Calculated properties

compound & symmetry & system & observed & functional & remark & result \\
\hline
orthorhombic InGa$_{3}$Sb$_{3}$As & No. 25 & -0.75% uniaxial strain along [100] & - & GGA-PBEsol & - & lowest zone-centre optic mode frequency (negative when imaginary) 37.64 1/cm \\
rhombohedral Sn$_{2}$Si$_{3}$C$_{4}$Ge & No. 160 & at 6 GPa & - & PET-OMAD-S (machine-learned potential) & without LO-TO splitting & highest optical phonon frequency at Γ 850 1/cm \\
tetragonal MgGa$_{2}$SiN$_{4}$ & No. 121 & - & - & evGW0@r2SCAN & - & calculated minimum direct band gap 4.987 eV \\
PdAu2Sn4 & R-3m & - & - & r²SCAN & - & density of states within about 0.2 eV of the Fermi energy 0.402 states/eV per atom \\
trigonal Pd$_{2}$AuGaSn & No. 156 & - & - & r2SCAN-L & - & density of states within about 0.2 eV of the Fermi energy 0.449 states/eV per atom \\
Ag2SiSe3 & Imm2 & - & - & GGA-PBEsol & - & Debye temperature from elastic constants 180.3 K \\
monoclinic Ag$_{2}$Ga$_{2}$TeSe$_{3}$ & No. 5 & - & - & rSCAN & doubtful: it includes the strain energy of another functional's geometry & E$_{f}$ -0.48 eV/atom \\
MgZn2SeTe2 & P3m1 & +3.6% uniaxial strain along [0001] & - & PET-OMAD-S (machine-learned potential) & - & Tr(κ$_{L}$)/3 at 300 K 6.264 W/(m·K); κ$_{L}$ perpendicular to c at 300 K 6.441 W/(m·K); lattice contribution to the c-axis thermal conductivity at 300 K 5.910 W/(m·K); average lattice thermal conductivity of the isotopically pure crystal at 300 K 6.470 W/(m·K) \\
tetragonal Ag$_{2}$GaBO$_{4}$ & No. 82 & - & - & N12-SX & - & cell volume per atom 11.3 Å³/atom \\
SrY2F8 & C2/m & -1.5% uniaxial strain along [001], other dimensions held & - & r²SCAN & without LO-TO splitting & highest optical phonon frequency at Γ 461 1/cm \\
cubic TaAlW$_{2}$ & No. 225 & - & - & rMS-RPBEl & - & density of states within about 0.2 eV of the Fermi energy 0.933 states/eV per atom; average Fermi velocity 4.320 10⁵ m/s \\
tetragonal KNaZnTe$_{2}$ & No. 119 & - & - & r²SCAN & - & electron effective mass 0.19 mₑ \\
trigonal niobium subcarbide & No. 164 & - & a = 3.128, c = 4.974 Å (Mo2C type, pseudohexagonal), density = 7.85 g/cm³ (Mo2C type, x-ray) & r²SCAN & - & a 3.133 Å; c 4.983 Å; mass per unit volume 7.754 g/cm³; ⟨d$_{NN}$⟩ 2.197 Å; smallest separation between any niobium atom and another atom 2.197 Å \\
orthorhombic Ga$_{3}$AsSb$_{2}$ & No. 44 & - & - & r²SCAN & - & lowest zone-centre optic mode frequency (negative when imaginary) 60.41 1/cm; Tr(κ$_{L}$)/3 at 300 K 22.14 W/(m·K); average lattice thermal conductivity of the isotopically pure crystal at 300 K 22.58 W/(m·K) \\
Cs2TiF4Cl2 & C2/m & at 3 GPa & - & PET-OMat-S (machine-learned potential) & without LO-TO splitting & highest optical phonon frequency at Γ 569 1/cm \\
monoclinic Y$_{2}$TeSeF$_{2}$ & No. 12 & -0.5% biaxial strain in the (010) plane & - & GGA-PBEsol & - & cell volume per atom 22.0 Å³/atom \\